Crystal	Space group	System	Method	Remark	Result
cleavage of the Sn–O bond in the tin-oxo resist model cluster Sn(CH3)2(OH)-OSn(OH)2CH3 by aqueous H3PO4	-	3 further explicit waters, etchant at 1 mol/L, a path on which the metal first binds the new group	LC-ωPBE-D3(BJ)/SMD//B3LYP-D4	this method missed its lab check; includes the metal's uptake of water; the metal may hold too few waters; forms with a further bridge, which can be much lower, were left out	Gibbs free energy of association of the separated reactants into the reactant complex at 25 °C -38.2 kJ mol⁻¹; Gibbs energy of the first transition state relative to the separated reactants (Sn-O forms and Sn-O breaks, 25 °C) -14.9 kJ/mol; ΔG of the intermediate vs. separated reactants (bond intact, new ligand other than H2O on the metal, 25 °C) -49.3 kJ mol⁻¹; relative Gibbs energy of the post-reaction complex (25 °C, separated reactants as zero) -38.3 kJ mol⁻¹
perovskite SrTiO3 with 1 In for Ti and 1 Nb for Ti in 8 formula units	-	lowest arrangement found, stress-free, space group P1, pseudocubic axes a ≤ b ≤ c	PBEsol	not checked against measurements	unit cell parameter a 3.935 Å; cell length b 3.936 Å; c lattice parameter 3.938 Å; V_cell/Z 61.00 Å^3; average bond angle at the anions bridging octahedra 165.7 deg; maximum deviation from 90° of the angles between lattice vectors 0.2 deg
gaseous AsHPh	-	name: hydrido(phenyl)arsenic	binary-encounter-Bethe (BEB) theory on Hartree-Fock orbitals with an ωB97M-V threshold	this method missed its lab check	peak total electron-impact ionisation cross-section 16.5 Å²
bare In0.5Ga0.5As(110) surface	-	etch step *GaBr2 + Br2(g) → *GaBr2-Br + Br (on 1 As), where Br is shared with In (Br2 splitting its Br-Br bond; once the site has reacted with 2 Br2), 1.46 nm² cell	ωB97M-V//r2SCAN+rVV10	not checked against measurements; the alloy is an ordered stand-in; the reference surface relaxed to a lower form	ΔE_ads before reaction (negative if bound) -0.14 eV; reaction energy with the separated reactants as the zero of energy -2.50 eV
(-111) surface of β-ZrF4	-	ligand transfer F* + SiCl2(CH3)2 → Cl* + SiFCl(CH3)2, which hands Cl to a top Zr atom (originally bonded to 6 F), 1.80 nm² cell	transition-state theory on HSE06-D3(BJ)//r2SCAN+rVV10	r2SCAN+rVV10 missed its lab check on barriers; the barrier may be largely the molecule's release from another site	log10 of the reaction rate per free site (s⁻¹) from the gas at 1 Torr and 150 °C -5.1; log10 of the reaction rate per free site (s⁻¹) from the gas at 1 Torr and 250 °C -4.1; log10 of the reaction rate per free site (s⁻¹) from the gas at 1 Torr and 350 °C -3.4; lg(k/s⁻¹) at 150 °C, reactant already adsorbed -0.6; lg(k/s⁻¹) at 250 °C, reactant already adsorbed 1.8; lg(k/s⁻¹) at 350 °C, reactant already adsorbed 3.4
wurtzite AlN	P63mc	Zr on Al's site next to interstitial N, charge +1, C1 but nearly Cs symmetry, local vibrational mode: the only one, mainly a stretch of N-N	r2SCAN	the structure changed as it relaxed	modal KE fraction (N neighbor, 1.35 Å from defect N) 0.52; mode kinetic energy fraction on the defect N 0.47; vibration angle of the defect's N atom with respect to the c-axis 83 deg
a-GaZnO (Ga:Zn = 2:1)	-	O atom (bonded to 2 Ga and 1 Zn; 2.67 Å from the defect) at an O vacancy holding one H (charge +1; as H on metal; the missing O was bonded to 2 Ga and 1 Zn; nearest metals Ga at 2.1 Å, Zn at 2.4 Å, Ga at 2.5 Å, Ga at 2.6 Å and Zn at 3.2 Å)	HSE06 on r2SCAN geometries	such values missed their lab check; a learned potential made the glass	electric quadrupole coupling constant C_Q of the O-17 nucleus 5.26 MHz
HfO2(001) (monoclinic, fluorinated, bridging F: 7.6 nm⁻²)	-	surface Hf atom (bonded to 4 O and 2 F, and to Cl of the adsorbate; 1.0 Å below the adsorbate-free surface's top heavy atom) beside intact adsorbed ZrCl4, coverage 0.95 per nm²	PBEsol ΔSCF on r2SCAN+rVV10 geometries	its lab check passed, but had no case like this; one of several forms of this termination; the surface is metastable, as it has a lower form; less sure for a transition metal in a compound	ΔEB(Hf 4f7/2) relative to the substrate line 0.05 eV
a-InZnO (In:Zn = 5:1)	-	In atom (bonded to 5 O; 3.93 Å from the defect) at interstitial H (charge +1; as a hydroxyl; nearest metals Zn at 2.4 Å, In at 2.7 Å, In at 2.8 Å, In at 3.0 Å and In at 3.5 Å)	r2SCAN	not checked against measurements; a learned potential made the glass; without the cell's charged background, about 0.2 eV higher per unit of positive charge; with the core hole its sign may differ	In 1s binding energy shift in the initial-state approximation, relative to the In mean in the pristine film -0.14 eV; In 1s BE shift (initial state only, same atom, defective minus pristine) -0.03 eV
α-Al2O3	-	fluorine-lanthanum pair (F_{O}–La_{Al}), in its lowest form at each charge	HSE06	not checked against measurements	relaxation volume of the defect with charge -1, electron chemical potential at the VBM 21.9 Å^3; relaxation volume (charge state -1, electron reservoir at the CBM) 13.7 Å^3; ∂E^f/∂ε_biax, (001) plane, tensile ε > 0, q = -1, EF = VBM -843 meV/%; minimum ∂E_form/∂ε over orientations, uniaxial tension along [100] with lateral relaxation, charge state -1, Fermi level at Ev -308 meV/%; strain coefficient of the formation energy (tension positive) for uniaxial loading along [100] with free lateral relaxation, most positive over orientations, charge -1, Fermi level at EV -284 meV/%
α-cristobalite SiO2(101) surface with 4.9 single silanol groups per nm²	-	gain peak (mostly the symmetric C-H stretch of CH3 bonded to Si) in the infrared difference spectrum (after less before, reacting groups only, field normal to the surface, 20 cm-1 line width) of the step O-H* + SiMe3(NEt2) → O-SiMe2(NEt2)* + CH4, 1.6 nm² cell	r2SCAN+rVV10	such values missed their lab check in r2SCAN+rVV10; the product may have lower forms	harmonic vibrational frequency 3022 1/cm
Ti2N	P42/mnm	Nb on Ti's site	RPBE on r2SCAN geometries	not checked against measurements	dissolution energy of Nb with elemental bulk Nb and Ti as reference states 0.62 eV
a-InGaZnO4 (cooling rate 270 K/ps)	-	hydroxyl's O at interstitial H (charge +1)	LAK ΔSCF on r2SCAN geometries	a learned potential made the glass; some sites include a lasting rearrangement of the glass	O 1s ΔBE spread (1σ over 36 sites) 0.48 eV
Pt2Al3	P-3m1	free-standing 2.99 nm thick (10-10) film, 25 atomic layers, both faces Al-terminated	RPBE on rescaled r2SCAN geometries	not checked against measurements	formation energy per atom relative to the bulk compound at 0 K (chemical potential of excess atoms taken from aluminum metal) 0.078 eV atom⁻¹; excess energy normalised by nominal surface area (T = 0 K, extra atoms referred to aluminum metal) 1.14 J m⁻²
the gas-phase oxygen transfer IrH(PF3)3 + N2O → IrH(O)(PF3)3 + N2	-	-	PBE0-D3(BJ)//ωB97X-D3(BJ)	the same calculation in ωB97M-V missed its lab check on transition metals' reaction enthalpies; a species has a lower, rearranged form; strong spin-orbit coupling is left out; a species is a high-lying triplet, not what would really form	enthalpy change of the reaction at 298 K -4.4 kJ mol⁻¹
RuTi	Pm-3m	vacancy-mediated tantalum diffusion, on Ti's site, paired with a vacancy of Ti	optB86b-vdW on r2SCAN geometries	not checked against measurements; activation energies built on it missed their lab check	migration energy for three-dimensional diffusion 3.30 eV; energy of the highest solute–vacancy exchange transition state above the lowest-energy solute–vacancy pair 3.30 eV